Simulation summary

Q: What does rev-vdW-DF2 give for BaMgCdSb2 (Pnma)?
A: The atomic volume is 31.5 Å³ per atom.

Q: What does evGW0 from r2SCAN give for LiLa3Y3Al3Se14 (P1)?
A: The smallest direct gap from eigenvalue self-consistent GW0 is 4.01 eV.

Task: estimate the r2SCAN+U result for Hg2TiO4 (Fddd).
Answer: ρ_calc 7.73 g cm⁻³ and formation energy ΔE_cp relative to the most competing phases 70 meV atom⁻¹

Q: What does HSE06, with r2SCAN's spin-orbit correction give for In2Ga2AsP3 (C2) (wavelength: 670, thickness: 2000, diameter: 20, bias: 3, gap: HSE06, bands: semilocal)?
A: The computed energy gap of the photodiode's absorbing layer is 1.60 eV.

Task: estimate the the Boltzmann equation for a metal (on r2SCAN's electron-phonon coupling, with PBEsol's spin-orbit correction) result for fcc Ir (Fm-3m).
Answer: electron λ_mfp (300 K, r2SCAN, any SOC correction applied) 7.8 nm, phonon contribution to the electrical resistivity at room temperature at the r2SCAN level, with any spin-orbit coupling (SOC) correction included 5.40 μΩ·cm, line resistivity at 8 nm linewidth and 300 K (square cross-section, r2SCAN with any spin-orbit coupling correction) 11.0 μΩ·cm, Drude transport lifetime τ_tr at room temperature 8.9 fs, ratio of worst-direction to best-direction resistivity in r2SCAN, after any SOC correction 1.00 and ρ_ph(300 K) along the best-conducting direction (r2SCAN, SOC-corrected where applicable) 5.40 μΩ·cm

Task: estimate the HSE06 result for K2SiS4 (P-1).
Answer: computed band gap 3.87 eV

Q: What does r2SCAN give for CsCuPTeSe2 (P21/c) (temperature: 300, doping: 20)?
A: The n-type N_v*K* at room temperature and a carrier density of 10²⁰ cm⁻³ is 1.7, the peak σS² along the most favorable axis relative to σS² along the least favorable axis at equal n-type doping (300 K) is 3.4, the Fermi surface complexity factor at room temperature for a hole concentration of 10²⁰ cm⁻³ is 0.8 and the p-type power factor anisotropy at room temperature (best-axis peak over worst-axis value at the same doping) is 3.0.

Q: What does r2SCAN give for MgBeSiO4 (P21/c) (no spin)?
A: The formation energy from the elements is -2.85 eV atom⁻¹.

Q: What does HSEsol give for AuSi2P3 (Imm2)?
A: The atomic volume is 18.7 Å³ per atom.

Task: estimate the r2SCAN result for ZrNbCuSi2As2 (P4/nmm).
Answer: formation energy from the elements -0.64 eV atom⁻¹

Task: estimate the r2SCAN result for calcium metagermanate (I41/a).
Answer: computed Kane parameter E_p for the transition across the lowest direct bandgap 0.50 eV

Task: estimate the r2SCAN result for the (001) surface of SiO(SO3) (P21/c).
Answer: specific surface energy 0.04 J/m^2